Simulation summary

free-standing (011) slab of polar orthorhombic (Pca21) HfO2 with 8 cation layers, polar axis [001], HCl-covered surfaces (1 HCl/37 Å² each) | r2SCAN on r2SCAN+rVV10 geometries (remark: not checked against measurements; it may have no barrier to the lower form; sensitive to the arrangement of H; only metastable) | electron potential energy in vacuum outside the positive polar surface minus that outside the negative one: -2.32 eV
free-standing (111) slab of polar orthorhombic (Pca21) Hf0.5Zr0.5O2 with 5 cation layers, polarization along c, alternating Hf and Zr planes, 2 F⁻ adsorbed on the positive surface and as many O replaced by F on the negative surface per 45 Å² cell | PBEsol on r2SCAN+rVV10 geometries (remark: not checked against measurements; it may have no barrier to the lower form; only metastable) | electron potential energy in vacuum outside the positive polar surface minus that outside the negative one: 0.11 eV
a free-standing (101) film of 8 cation layers cut from polar orthorhombic (Pca21) ZrO2, polar axis c, with 1 × (O replaced by NH) on each face per 37 Å² cell | r2SCAN+rVV10 (remark: not checked against measurements; it may have no barrier to the lower form; sensitive to the arrangement of H; only metastable) | electron potential energy in vacuum outside the positive polar surface minus that outside the negative one: -2.28 eV | IP − IP_bare (each from the bulk valence band edge and averaged over both faces): -0.22 eV